At the transition-state theory on HSE06-D3(BJ)//r2SCAN+rVV10 level, the reaction Ru(EtCp)* + H2 → RuH* + EtCpH on AlN(0001), with NH2 on three in four of the top Al atoms and NH3 on the rest, carrying the product of N-H* + Ru(EtCp)(dmpd) → N-Ru(EtCp)* + Hdmpd (1.00 nm² supercell, gas pressure 10 Pa) (remark: not checked against measurements; a lower path may exist; a structure isn't fully relaxed; the polar slab has an unscreened field; the precursor's own reaction is doubtful; the saddle covers only part of the step; the saddle may be that of another motion) shows a Arrhenius activation energy of the reaction from the adsorbed state (250 °C) of 2.10 eV, a log10 of the rate constant of the reaction from the adsorbed state in s⁻¹ (250 °C) of -8.4, a log10 of the reverse rate constant in s⁻¹ (250 °C) of 5.6 and a log10 of the forward rate per site in s⁻¹, ignoring the reverse reaction (250 °C) of -14.7. At the transition-state theory on optB88-vdW//r2SCAN+rVV10 level, the reaction Ru(tmm)(CO)3 → Ru(tmm)(CO)2* + CO* (Ru(tmm)(CO)3 = tricarbonyl(trimethylenemethane)ruthenium) at a full inhibitor layer of butyl(dimethylamino)dimethylsilane (bound by SiMe2(nBu)(NMe2) → SiC8H20N* + ½ H2; 1.9 per nm²), less one molecule per cell, on pristine Ru(0001) (1.57 nm² supercell, gas pressure 10 Pa) (remark: not checked against measurements; with estimated vibrations) shows a Arrhenius activation energy of the reaction from the adsorbed state (250 °C) of 0.20 eV, a log10 of the rate constant of the reaction from the adsorbed state in s⁻¹ (250 °C) of 11.1, a log10 of the reverse rate constant in s⁻¹ (250 °C) of 12.3 and a log10 of the forward rate per site in s⁻¹, ignoring the reverse reaction (250 °C) of 4.2. At the transition-state theory on r2SCAN+rVV10 level, the reaction Co(C5H5)* + H2 → CoH* + CpH on amorphous Si3N4 with 4.3 NH2 and 4.3 NH per nm², carrying the product of N-H* + CoCp2 → N-Co(C5H5)* + CpH (1.16 nm² supercell, gas pressure 10 Pa) (remark: not checked against measurements; a bond of the adsorbed molecule is much longer than in the gas; includes a rearrangement of the surface; its edge-sharing tetrahedra may be unusually reactive; one patch of a glass that a learned potential made; the precursor's own reaction is doubtful; the reference surface relaxed to a lower form; the slab has a lower form) shows a Arrhenius activation energy of the reaction from the adsorbed state (250 °C) of 0.68 eV, a log10 of the prefactor of the reaction from the adsorbed state in s⁻¹ (250 °C) of 13.3 and a log10 of the rate constant of the reaction from the adsorbed state in s⁻¹ (250 °C) of 6.7. According to transition-state theory on rev-vdW-DF2//r2SCAN+rVV10, the reaction Ge-H* + Ru(tmm)(CO)3 → Ge-Ru(CO)3(tmm·H)* (Ru(tmm)(CO)3 = tricarbonyl(trimethylenemethane)ruthenium) on H-terminated Ge(100)-(2×1), one H per surface dimer atom (1.28 nm² supercell, gas pressure 10 Pa) (remark: this method missed its lab check on sticking probabilities) has a Arrhenius activation energy of the reaction from the adsorbed state (250 °C) of 1.23 eV, a log10 of the rate constant of the reaction from the adsorbed state in s⁻¹ (250 °C) of 1.9, a log10 of the reverse rate constant in s⁻¹ (250 °C) of -3.2 and a log10 of the reaction probability per collision (250 °C) of -12.7. According to transition-state theory on r2SCAN+rVV10, the reaction MoO2Cl2 → MoOCl2* + O* at a full inhibitor layer of butanethiol (bound by BuSH → C4H9S* + ½ H2; 6.1 per nm²), less one molecule per cell, on pristine W(110) (1.48 nm² supercell, gas pressure 10 Pa) (remark: not checked against measurements; from a constrained structure, not a true saddle; the adsorbed precursor is ionized, so this holds only at about one per cell; the rate leaves out the wait in a deeper state, so may be far too fast; the reference layer relaxed to a lower form; the top may be a constrained point on the way into the layer; with estimated vibrations) has a Arrhenius activation energy of the reaction from the adsorbed state (400 °C) of 0.17 eV, a log10 of the prefactor of the reaction from the adsorbed state in s⁻¹ (400 °C) of 12.2 and a log10 of the rate constant of the reaction from the adsorbed state in s⁻¹ (400 °C) of 10.9. According to transition-state theory on rev-vdW-DF2//r2SCAN+rVV10, the reaction Ru(acac)2(CO)2 → C12H13O6Ru* + H* (by C-H scission, with the H going to the surface's N; Ru(acac)2(CO)2 = bis(acetylacetonato)dicarbonylruthenium) on clean TiN(100) (1.78 nm² supercell, gas pressure 10 Pa) (remark: this method missed its lab check on sticking probabilities; the adsorbed molecule has a nearly broken bond) has a Arrhenius activation energy of the reaction from the adsorbed state (250 °C) of 1.30 eV, a log10 of the rate constant of the reaction from the adsorbed state in s⁻¹ (250 °C) of -1.7 and a log10 of the forward rate per site in s⁻¹, ignoring the reverse reaction (250 °C) of -1.7. At the transition-state theory on HSE06-D3(BJ)//r2SCAN+rVV10 level, the reaction [C8H17O3P]* + HfCl4 → Cl* + [C8H17O3P]HfCl3* at a full inhibitor layer of octylphosphonic acid (bound by OctPO3H2 + OH* → PC8H17O3* + H* + H2O; 5.0 per nm²) on a-HfO<sub>2</sub> with an OH site density of 6.7 sites/nm² (1.19 nm² supercell, gas pressure 10 Pa) (remark: not checked against measurements; one patch of a glass that a learned potential made; the reference layer relaxed to a lower form; the top may be a constrained point on the way into the layer; with estimated vibrations) shows a Arrhenius activation energy of the reaction from the adsorbed state (250 °C) of 1.65 eV, a log10 of the rate constant of the reaction from the adsorbed state in s⁻¹ (250 °C) of -4.5, a log10 of the reverse rate constant in s⁻¹ (250 °C) of 4.9 and a log10 of the forward rate per site in s⁻¹, ignoring the reverse reaction (250 °C) of -13.9. According to transition-state theory on ωB97M-V//r2SCAN+rVV10, the reaction O-H* + RuCpEt(CO)2 → O-Ru(C5H5)(CO)2* + C2H6 (RuCpEt(CO)2 = dicarbonyl(cyclopentadienyl)(ethyl)ruthenium) at a full inhibitor layer of bis(dimethylamino)dimethylsilane (bound by SiMe2(NMe2)2 + H* → SiC4H12N* + C2H7N; 2.1 per nm²), less one molecule per cell, on a-SiO<sub>2</sub> with an OH site density of 4.1 sites/nm² (1.45 nm² supercell, gas pressure 10 Pa) (remark: not checked against measurements; one patch of a glass that a learned potential made; the reference layer relaxed to a lower form; the slab has a lower form; with estimated vibrations) has a Arrhenius activation energy of the reaction from the adsorbed state (250 °C) of 1.73 eV, a log10 of the rate constant of the reaction from the adsorbed state in s⁻¹ (250 °C) of -3.8, a log10 of the reverse rate constant in s⁻¹ (250 °C) of -5.7, a Arrhenius activation energy of desorption of the gaseous product (250 °C) of 0.14 eV, a log10 of the rate constant of desorption of the gaseous product in s⁻¹ (250 °C) of 12.6 and a log10 of the reaction probability per collision (250 °C) of -14.8. According to transition-state theory on optB88-vdW//r2SCAN+rVV10, the reaction Co(C5H5)* + H2 → CoH* + CpH on Cu2O(100) with 5.6 bridging OH per nm² (a model of copper's native oxide), carrying the product of O-H* + CoCp2 → O-Co(C5H5)* + CpH (1.43 nm² supercell, gas pressure 10 Pa) (remark: not checked against measurements; a bond of the adsorbed molecule is much longer than in the gas; a spin crossing wasn't calculated; the precursor's own reaction is doubtful) has a Arrhenius activation energy of the reaction from the adsorbed state (250 °C) of 0.59 eV and a log10 of the rate constant of the reaction from the adsorbed state in s⁻¹ (250 °C) of 7.0. According to transition-state theory on r2SCAN+rVV10, the reaction SiH2(NEt2)2 → C8H21N2Si* + H* (by C-H scission; SiH2(NEt2)2 = bis(diethylamino)silane) at a full inhibitor layer of butanethiol (bound by BuSH → C4H9S* + ½ H2; 6.1 per nm²), less one molecule per cell, on bare Cu(111) (1.48 nm² cell, gas at 10 Pa) (remark: not checked against measurements; an unconfirmed saddle; with estimated vibrations) has a Arrhenius activation energy of the reaction from the adsorbed state (250 °C) of 2.05 eV, a log10 of the prefactor of the reaction from the adsorbed state in s⁻¹ (250 °C) of 12.2, a log10 of the rate constant of the reaction from the adsorbed state in s⁻¹ (250 °C) of -7.5, a log10 of the reverse rate constant in s⁻¹ (250 °C) of 8.6 and a log10 of the reaction probability per collision (250 °C) of -21.0. At the transition-state theory on optB88-vdW//r2SCAN+rVV10 level, the reaction Si-H* + PH2(tBu) → Si-PH(tBu)* + H2 (PH2(tBu) = (tert-butyl)phosphine) on Si0.5Ge0.5(100)-(2×1), with one H on each dimer atom (1.22 nm² cell, gas at 10 Pa) (remark: r2SCAN+rVV10 missed its lab check on sticking probabilities; one random arrangement of the alloy; with estimated vibrations) shows a Arrhenius activation energy of the reaction from the adsorbed state (250 °C) of 1.77 eV, a log10 of the rate constant of the reaction from the adsorbed state in s⁻¹ (250 °C) of -5.1, a log10 of the reverse rate constant in s⁻¹ (250 °C) of -1.7 and a log10 of the reaction probability per collision (250 °C) of -17.8. According to transition-state theory on rev-vdW-DF2//r2SCAN+rVV10, the reaction O-H* + HfCl4 → O-HfCl3* + HCl at a full inhibitor layer of bis(dimethylamino)dimethylsilane (bound by SiMe2(NMe2)2 + H* → SiC4H12N* + C2H7N; 2.0 per nm²) on model native oxide of Mo: a-MoO<sub>3</sub>, 4.1 OH nm⁻² (1.46 nm² supercell, gas pressure 10 Pa) (remark: not checked against measurements; from a constrained structure, not a true saddle; one patch of a glass that a learned potential made; the products lie above the transition state; the top may be a constrained point on the way into the layer; with estimated vibrations) has a Arrhenius activation energy of the reaction from the adsorbed state (250 °C) of 0.28 eV, a log10 of the rate constant of the reaction from the adsorbed state in s⁻¹ (250 °C) of 10.4 and a log10 of the reaction probability per collision (250 °C) of -0.8. According to transition-state theory on HSE06-D3(BJ)//r2SCAN+rVV10, the reaction N-H* + Hf(NMe2)4 → N-Hf(NMe2)3* + HNMe2 (Hf(NMe2)4 = tetrakis(dimethylamido)hafnium) at a full inhibitor layer of butanethiol (bound by BuSH + NH2* → C4H9S* + NH3; 3.4 per nm²), less one molecule per cell, on 2×1 reconstruction of Si(100) with one NH<sub>2</sub> and one H coadsorbed on each dimer and NH<sub>2</sub> at the same end of every dimer in a row (1.18 nm² supercell, gas pressure 10 Pa) (remark: not checked against measurements; an unconfirmed saddle; with estimated vibrations) has a Arrhenius activation energy of the reaction from the adsorbed state (250 °C) of 0.86 eV, a log10 of the rate constant of the reaction from the adsorbed state in s⁻¹ (250 °C) of 0.3, a log10 of the reverse rate constant in s⁻¹ (250 °C) of 9.1 and a log10 of the reaction probability per collision (250 °C) of -11.6. According to transition-state theory on optB88-vdW//r2SCAN+rVV10, the reaction CoCp(CO)2 → C7H4CoO2* + H* (by C-H scission; CoCp(CO)2 = dicarbonyl(cyclopentadienyl)cobalt) on pristine Mo(110) (1.12 nm² supercell, gas pressure 10 Pa) (remark: r2SCAN+rVV10 missed its lab check on sticking probabilities; a structure isn't fully relaxed; the adsorbed molecule has a nearly broken bond; with estimated vibrations) has a Arrhenius activation energy of the reaction from the adsorbed state (250 °C) of 0.73 eV and a log10 of the rate constant of the reaction from the adsorbed state in s⁻¹ (250 °C) of 6.3. At the transition-state theory on rev-vdW-DF2//r2SCAN+rVV10 level, the reaction O-H* + MoO2(acac)2 → O-MoO2(acac)* + Hacac (MoO2(acac)2 = bis(acetylacetonato)dioxomolybdenum) at a full inhibitor layer of acetic acid (bound by AcOH + OH* → C2H3O2* + H2O; 5.4 per nm²) on a-Al<sub>2</sub>O<sub>3</sub> with an OH site density of 7.2 sites/nm² (1.11 nm² supercell, gas pressure 10 Pa) (remark: not checked against measurements; crowded by its periodic images; one patch of a glass that a learned potential made; the inhibitors move aside, over an unknown barrier; the reference layer relaxed to a lower form; the slab has a lower form; with estimated vibrations) shows a Arrhenius activation energy of the reaction from the adsorbed state (250 °C) of 2.72 eV and a log10 of the rate constant of the reaction from the adsorbed state in s⁻¹ (250 °C) of -16.1. At the transition-state theory on HSE06-D3(BJ)//r2SCAN+rVV10 level, the reaction O-H* + RuCp2 → O-Ru(C5H5)* + CpH (RuCp2 = bis(cyclopentadienyl)ruthenium) on amorphous Si<sub>2</sub>N<sub>2</sub>O surface model with NH<sub>2</sub>, OH and NH groups at respective areal densities of 1.7, 3.4 and 3.4 nm⁻² (1.18 nm² supercell, gas pressure 10 Pa) (remark: r2SCAN+rVV10 missed its lab check on sticking probabilities; its edge-sharing tetrahedra may be unusually reactive; one patch of a glass that a learned potential made; the slab has a lower form) shows a Arrhenius activation energy of the reaction from the adsorbed state (250 °C) of 2.39 eV, a log10 of the rate constant of the reaction from the adsorbed state in s⁻¹ (250 °C) of -10.6, a log10 of the reverse rate constant in s⁻¹ (250 °C) of 6.2 and a log10 of the forward rate per site in s⁻¹, ignoring the reverse reaction (250 °C) of -15.9. At the transition-state theory on optB88-vdW//r2SCAN+rVV10 level, the reaction O-H* + HfCl4 → O-HfCl3* + HCl at a full inhibitor layer of aniline (bound by aniline + OH* → C6H6N* + H2O; 3.3 per nm²), less one molecule per cell, on hydroxylated (0001) face of hexagonal La<sub>2</sub>O<sub>3</sub> at an areal OH density of 10.0 nm⁻² (1.20 nm² supercell, gas pressure 10 Pa) (remark: not checked against measurements; from a constrained structure, not a true saddle; the slab has a lower form; the surface has many forms, and lower ones may exist; the true top may be higher; with estimated vibrations) shows a Arrhenius activation energy of the reaction from the adsorbed state (250 °C) of 0.61 eV, a log10 of the rate constant of the reaction from the adsorbed state in s⁻¹ (250 °C) of 9.1 and a log10 of the reaction probability per collision (250 °C) of 0.0.